{"formula": "monoclinic HfO2", "case": "Rh_Hf, total magnetic moment 1 μB for q = -2 and 0 μB for q = -3, metastable configuration at q = -3", "xc": "r2SCAN meta-GGA", "remark": "a lower electronic state was found; one vibration describes it poorly; such barriers missed their lab check, and real ones can be far lower", "classical barrier for electron capture at charge state -2 (configuration-coordinate diagram) [eV]": 0.24, "ΔE_b for e⁻ capture (Marcus), initial charge state -2 [eV]": 0.13}
{"formula": "4H-SiC", "sg": "P63mc", "case": "Hg_Si, Si_h site, net magnetic moment 1 μB when the charge is -1 and 0 μB when it is -2", "xc": "HSE06 hybrid DFT", "remark": "such barriers missed their lab check, and real ones can be far lower", "classical barrier for electron capture at charge state -1 (configuration-coordinate diagram) [eV]": 1.23, "ΔE_b for e⁻ capture (Marcus), initial charge state -1 [eV]": 1.47, "E_b (Marcus), hole capture, q = -2 [eV]": 1.36}
{"formula": "beta-Si3N4", "sg": "P63/m", "case": "O_N, 3-fold Si-coordinated N site, mean distance 1.74 Å, total magnetic moment 1 μB for q = -2 and 0 μB for q = -3, metastable configuration for q = -2", "xc": "DD-r2SCAN", "remark": "it has rearranged away from the named sites; one charge is never the lowest (negative U); such barriers missed their lab check, and real ones can be far lower", "classical barrier for electron capture at charge state -2 (configuration-coordinate diagram) [eV]": 0.75, "ΔE_b for e⁻ capture (Marcus), initial charge state -2 [eV]": 0.70}
{"formula": "c-Si", "case": "Se_Si, spin magnetic moments of 1 and 0 μB in charge states +1 and 0, respectively", "xc": "HSE06 hybrid DFT", "remark": "from an extrapolated curve; such barriers missed their lab check, and real ones can be far lower", "classical barrier for electron capture at charge state +1 (configuration-coordinate diagram) [eV]": 0.91}
{"formula": "α-quartz SiO2", "sg": "P3221", "case": "B on Si's site next to a vacancy of O, net spin 0 μB at charge +1 and 1 μB at charge 0, in a metastable form at charge +1", "xc": "HSE06 hybrid DFT", "remark": "the carrier changes its orbital on the way; such barriers missed their lab check, and real ones can be far lower", "classical barrier to hole trapping by the defect in charge state 0, from configuration-coordinate curves [eV]": 0.41, "E_b (Marcus), hole capture, q = 0 [eV]": 0.13}